Calculated properties

Calculations on a C dangling bond back-bonded to three Si atoms near the interface of SiO₂ on the polar faces of 4H-SiC (model 3) (0.7 Å into the 4H-SiC from interface 2, the C face, (000-1), of 4H-SiC against SiO2, total charge 0, reaction: C• + H2 → C-H + H) with r²SCAN+rVV10 + transition-state theory with a kT/h prefactor (remark: one path at one site in one model; the same calculation in HSE06 missed its lab check) yield a log10 of the forward rate constant (s⁻¹) from the ZPE-corrected barrier at 125 °C of 10.6 and a log10 of the forward rate constant (s⁻¹) from the ZPE-corrected barrier at 400 °C of 11.8.
With RPBE + transition-state theory with a kT/h prefactor, we obtain for a near-interface Si dangling bond backed by three O, SiO₂ on Si(111) (4.8 Å into the amorphous SiO2 from interface 2, total charge 0, reaction: Si• + H2 → Si-H + H) (remark: one path at one site in one model; the same calculation in HSE06 missed its lab check) a log10 of the forward rate constant (s⁻¹) from the ZPE-corrected barrier at 125 °C of 9.1 and a log10 of the forward rate constant (s⁻¹) from the ZPE-corrected barrier at 400 °C of 10.9.
With HSE06 + transition-state theory with a kT/h prefactor, we obtain for a Si dangling bond (backed by three O) near the interface of nitrided SiO2 on Si0.75Ge0.25(110) strained to Si (6.1 Å into the amorphous SiO2 from interface 1, total charge 0, reaction: Si• + H2 → Si-H + H) (remark: one path at one site in one model; this method missed its lab check) a log10 of the forward rate constant (s⁻¹) from the ZPE-corrected barrier at 125 °C of 8.6 and a log10 of the forward rate constant (s⁻¹) from the ZPE-corrected barrier at 400 °C of 10.6.